Simulation summary

We ran r²SCAN on GeNb<sub>3</sub>O<sub>6</sub> (space group P6<sub>3</sub>/mcm) and found that its mean Bader charge (Ge) is 1.37 e, its mean Bader charge (Nb) is 1.96 e and its mean Bader charge (O) is -1.21 e. We ran r²SCAN on CaNi<sub>2</sub>SiAs (space group I4mm) and found that its mean Bader charge (Ca) is 1.39 e, its mean Bader charge (Ni) is -0.30 e, its mean Bader charge (Si) is 0.06 e and its mean Bader charge (As) is -0.86 e. When TlCuAsSe<sub>3</sub> (space group P2<sub>1</sub>/m) is calculated with r²SCAN+rVV10, the mean Bader charge (Tl) is 0.57 e, the mean Bader charge (Cu) is 0.40 e, the mean Bader charge (As) is 0.66 e and the mean Bader charge (Se) is -0.54 e. We ran r²SCAN+rVV10 on NbSeS (space group P-3m1) and found that its mean Bader charge (Nb) is 1.63 e, its mean Bader charge (Se) is -0.74 e and its mean Bader charge (S) is -0.89 e. We ran r²SCAN on YScAgGa (space group F-43m) and found that its mean Bader charge (Y) is 1.57 e, its mean Bader charge (Sc) is 1.48 e, its mean Bader charge (Ag) is -1.39 e and its mean Bader charge (Ga) is -1.66 e. When CsCeS<sub>2</sub> (space group R-3m) is calculated with r²SCAN+rVV10, the mean Bader charge (Cs) is 0.79 e, the mean Bader charge (Ce) is 1.89 e and the mean Bader charge (S) is -1.34 e. We ran r²SCAN on Ta<sub>4</sub>Nb<sub>2</sub>C<sub>3</sub>P<sub>3</sub> (space group C2/c) and found that its mean Bader charge (Ta) is 1.70 e, its mean Bader charge (Nb) is 1.51 e, its mean Bader charge (C) is -1.95 e and its mean Bader charge (P) is -1.33 e. We ran r²SCAN on Co2PdPt3 (space group P4/mmm) and found that its mean Bader charge (Co) is 0.62 e, its mean Bader charge (Pd) is 0.07 e and its mean Bader charge (Pt) is -0.43 e.